Q: What does DFT-LDA give for ordered Hf0.5Ti0.5Si (P21/m) ((001) plane strained biaxially by -0.8%)?
A: The DOS within ~0.2 eV of E_F is 0.275 states/eV per atom.